Task: estimate the r2SCAN result for La2 N2 S1 (C2/c, No. 15).
Answer: average volume per atom 19.1 Å³ per atom

Q: What does r2SCAN give for NaCaTiTaO6 (Pc)?
A: The average volume per atom is 11.4 Å³ per atom.

Q: What does r2SCAN give for Ba3 In1 N1 (Amm2, No. 38)?
A: The average volume per atom is 35.9 Å³ per atom.

Q: What does r2SCAN give for Nb4 Ni5 Sn5 (I-4, No. 82)?
A: The average volume per atom is 18.6 Å³ per atom.